Computed values

GaAl2As3 (space group Pmn21, no. 31); r²SCAN; calculated smallest direct gap: 1.729 eV
Be2Au (space group Fd-3m, no. 227); N12; volume: 10.9 Å³/atom
LaAs2O4I (space group P4/mmm); r²SCAN; volume: 16.7 Å³/atom
Zn3CdO2S2 (space group C2, no. 5), +2% biaxial strain in the (001) plane; HSE03; calculated band gap: 1.85 eV